{"compound": "amorphous InGaZnO4 (a-InGaZnO4)", "system": "O atom (bonded to 1 In, 2 Ga and 1 Zn at 1.83 to 2.45 Å), non-defective cell, melt-quench realization 7", "method": "LAK on r²SCAN geometries", "remark": "such values missed their lab check; a learned potential made the glass; the sign means little, as η is near 1", "quadrupole coupling C_Q of ¹⁷O [MHz]": 4.09}
{"compound": "amorphous phase of In-Ga-Zn-O with 1:3:2 cation stoichiometry", "system": "O atom (bonded to 1 In and 2 Zn; 2.91 Å from the defect) at interstitial H (charge -1; as H on metal; nearest metals Zn at 1.7 Å, Zn at 2.1 Å, Ga at 2.5 Å, In at 3.2 Å and Zn at 3.4 Å)", "method": "DFT-r2SCAN", "remark": "such values missed their lab check; a learned potential made the glass; usually not the lowest form at this charge", "quadrupole coupling C_Q of ¹⁷O [MHz]": 5.47, "field-gradient asymmetry η": 0.49}
{"compound": "indium zinc oxide (amorphous, 1 In per 2 Zn)", "system": "O atom (bonded to 3 In and 1 Zn; 3.27 Å from the defect) at an O vacancy (charge 0; the missing O was bonded to 1 In and 3 Zn; nearest metals In at 1.3 Å, Zn at 1.7 Å, Zn at 2.4 Å, Zn at 2.6 Å and Zn at 3.5 Å)", "method": "HSE06 on r²SCAN geometries", "remark": "such values missed their lab check; a learned potential made the glass", "quadrupole coupling C_Q of ¹⁷O [MHz]": -1.44}
{"compound": "amorphous phase of In-Ga-Zn-O with 2:1:2 cation stoichiometry", "system": "O atom (bonded to 2 In and 1 Zn; 3.02 Å from the defect) at interstitial H (charge -1; as H on metal; nearest metals Zn at 1.6 Å, In at 2.1 Å, Zn at 2.5 Å, Ga at 2.5 Å and Zn at 3.2 Å)", "method": "LAK on r²SCAN geometries", "remark": "such values missed their lab check; a learned potential made the glass; usually not the lowest form at this charge; includes a lasting rearrangement of the glass", "quadrupole coupling C_Q of ¹⁷O [MHz]": 3.75}
{"compound": "amorphous phase of In-Ga-Zn-O with 2:1:1 cation stoichiometry", "system": "O atom (bonded to 2 In and 1 Ga; to 2 In, 1 Ga and 1 Zn without the defect; 1.36 Å from the defect) at interstitial H (charge -1; as a hydroxyl; nearest metals Zn at 2.1 Å, Zn at 2.3 Å, Ga at 2.3 Å, In at 2.7 Å and In at 3.0 Å)", "method": "HSE06 on r²SCAN geometries", "remark": "such values missed their lab check; a learned potential made the glass; it may ionize in a larger cell; metals trap two of the electrons, and in HSE06 such forms are almost never as stable as charge +1", "quadrupole coupling C_Q of ¹⁷O [MHz]": -2.39}
{"compound": "amorphous In-Ga-Zn oxide (In:Ga:Zn = 1:1:2)", "system": "O atom (bonded to 2 Ga and 1 Zn; to 1 In, 2 Ga and 1 Zn without the defect; 2.57 Å from the defect) at interstitial H (charge +1; as a hydroxyl; nearest metals Zn at 2.3 Å, Zn at 2.6 Å, Zn at 2.6 Å, In at 2.7 Å and In at 2.8 Å)", "method": "HSE06 on r²SCAN geometries", "remark": "such values missed their lab check; a learned potential made the glass", "quadrupole coupling C_Q of ¹⁷O [MHz]": 4.55}
{"compound": "amorphous In-Ga-Zn oxide (In:Ga:Zn = 1:1:4)", "system": "O atom (bonded to 2 Ga and 1 Zn; 3.65 Å from the defect) at interstitial H (charge -1; as H on metal; nearest metals Ga at 1.5 Å, In at 2.3 Å, Zn at 2.5 Å, Zn at 2.5 Å and Zn at 3.1 Å)", "method": "HSE06 on r²SCAN geometries", "remark": "such values missed their lab check; a learned potential made the glass; usually not the lowest form at this charge; includes a lasting rearrangement of the glass", "quadrupole coupling C_Q of ¹⁷O [MHz]": 5.57}
{"compound": "amorphous phase of In-Ga-Zn-O with 3:1:2 cation stoichiometry", "system": "O atom (bonded to 3 In and 1 Zn; 2.78 Å from the defect) at interstitial H (charge -1; as H on metal; nearest metals In at 1.8 Å, Zn at 1.8 Å, In at 2.8 Å, Zn at 2.8 Å and Zn at 3.0 Å)", "method": "HSE06 on r²SCAN geometries", "remark": "such values missed their lab check; a learned potential made the glass; usually not the lowest form at this charge; includes a lasting rearrangement of the glass", "quadrupole coupling C_Q of ¹⁷O [MHz]": 3.77}
{"compound": "indium gallium oxide (amorphous, 1 In per 1 Ga)", "system": "O atom (bonded to 2 In and 1 Ga at 1.83 to 2.20 Å), non-defective cell, melt-quench realization 2", "method": "LAK on r²SCAN geometries", "remark": "such values missed their lab check; a learned potential made the glass", "quadrupole coupling C_Q of ¹⁷O [MHz]": 4.33}
{"compound": "amorphous In-Ga-Zn oxide (In:Ga:Zn = 4:1:1)", "system": "O atom (bonded to 1 In, 1 Ga and 1 Zn; to 2 In, 1 Ga and 1 Zn without the defect; 3.15 Å from the defect) at an O vacancy (charge 0; the missing O was bonded to 2 In, 1 Ga and 1 Zn; nearest metals Ga at 1.3 Å, In at 2.0 Å, In at 2.4 Å, Zn at 2.5 Å and In at 3.5 Å)", "method": "HSE06 on r²SCAN geometries", "remark": "such values missed their lab check; a learned potential made the glass", "quadrupole coupling C_Q of ¹⁷O [MHz]": 4.08}
{"compound": "amorphous In-Ga-Zn oxide (In:Ga:Zn = 1:4:1)", "system": "O atom (bonded to 3 Ga at 1.85 to 1.92 Å), defect-free, quenched sample 2", "method": "r²SCAN with semicore states", "remark": "such values missed their lab check; a learned potential made the glass", "quadrupole coupling C_Q of ¹⁷O [MHz]": 3.99}
{"compound": "indium gallium oxide (amorphous, 1 In per 2 Ga)", "system": "O atom (bonded to 1 In and 2 Ga at 1.83 to 2.11 Å), non-defective cell, melt-quench realization 1", "method": "HSE06 on r²SCAN geometries", "remark": "such values missed their lab check; a learned potential made the glass", "quadrupole coupling C_Q of ¹⁷O [MHz]": 5.06}
{"compound": "amorphous phase of In-Ga-Zn-O with 4:2:3 cation stoichiometry", "system": "O atom (bonded to 2 In and 1 Zn; 3.88 Å from the defect) at an O vacancy holding one H (charge -1; as H on metal; the missing O was bonded to 1 In, 1 Ga and 2 Zn; nearest metals Ga at 1.7 Å, Zn at 2.1 Å, In at 2.5 Å, Zn at 2.9 Å and Zn at 3.5 Å)", "method": "LAK on r²SCAN geometries", "remark": "such values missed their lab check; a learned potential made the glass; it may ionize in a larger cell; metals trap two of the electrons, and in HSE06 such forms are almost never as stable as charge +1", "quadrupole coupling C_Q of ¹⁷O [MHz]": 4.61}